HgBeF4 in I4_1/a; DFT (r2SCAN); calculated band gap: 3.30 eV
NaSr3SbO6 in R-3c; BEEF-vdW; calculated smallest direct band-gap energy E_g,dir: 3.16 eV
Pd5Ag4Al in Cmmm, (010) face; the study of adsorption in HSE06 (starting from r2SCAN's structures); oxygen adsorption energy calculated with the HSE06 hybrid functional: 2.64 eV
Ti4F15 in P21, (10-2) surface; r2SCAN+U+rVV10; surface energy per unit area: 0.23 J/m²